1. In4GaPSb4 (Cm), (010) surface, 8.9 Å film: HISS ionization energy 5.24 eV
2. Zr3Fe2Cu (P4/mmm), (110) surface, 8.8 Å film: HSE06 work function 3.97 eV
3. monoclinic Pt4S2Se3Te3 (Cm, No. 8), two-dimensional crystal, thickness of 2 layers: r2SCAN+D3(BJ) density of states within about 0.2 eV of the Fermi level 0.236 states/eV per atom
4. monoclinic Pt4In (C2/c, No. 15), Zn_In defect, substituted fraction x = 1/6: optB88-vdW (remark: doubtful: it includes the strain energy of another functional's geometry) substitution energy 0.17 eV
5. triclinic CaSc2Zr3N6 (P-1, No. 2), Bi_Zr defect (site 2 of 2), substituted fraction x = 1/9: HSE06 density of states within about 0.4 eV of the Fermi level 0.160 states/eV per atom
6. trigonal Pt7Cu2 (P-31m, No. 162): r²SCAN density of states within about 0.4 eV of the Fermi level 1.018 states/eV per atom
7. tetragonal vanadium monoxide(001) slab (P4/nmm, No. 129), 4.5 Å thick layer: PBEsol mean distance to the nearest neighbour 1.996 Å, distance between the film's outermost nuclei 2.452 Å, shortest distance between two atoms 1.996 Å
8. triclinic Zn8InGa3Mg4 (P-1, No. 2): HSE06 density of states within about 0.4 eV of the Fermi level 0.296 states/eV per atom, energy of mixing from Zn2GaMg and Zn2InMg in the C2/m structure 5.486 meV/atom
9. triclinic NaYP2S6 (P-1, No. 2), P_S^{0} defect (site 5 of 6), supercell of 40 atoms: r2SCAN+rVV10 net spin moment of the cell 1 μB, largest spin moment on one atom 0.341 μB
10. hexagonal niobium diselenide (P63/mmc, No. 194), Li_Nb defect (site 1 of 2), substituted fraction x = 1/12: optB88-vdW density of states within about 0.4 eV of the Fermi level 0.628 states/eV per atom
11. monoclinic Al4As3Sb (Cm, No. 8), Ga_Al defect (site 3 of 6), substituted fraction x = 1/24: HSE06 (remark: doubtful: it includes the strain energy of another functional's geometry) substitution energy 0.36 eV
12. trigonal Ta2Sn2S7Se (P3m1, No. 156): r²SCAN density of states within about 0.4 eV of the Fermi level 0.289 states/eV per atom
13. orthorhombic magnesium silicon nitride, Ge_N defect (site 2 of 2), substituted fraction x = 1/16: RS-DDH (remark: doubtful) calculated widest gap near the Fermi level 2.019 eV; vs expt.: undoped MgSiN2 (Pna21): band gap 5.6 eV (X-ray emission and absorption)
14. Fr2PdBr6 (Fm-3m): r²SCAN lattice constant a 10.94 Å
15. Ti4CN3 (P2/c), (110) surface, 7.6 Å film: r²SCAN work function 2.74 eV
16. VFe4S4 (I4/m): r²SCAN (remark: doubtful: it includes the strain energy of another functional's geometry) formation energy -0.33 eV per atom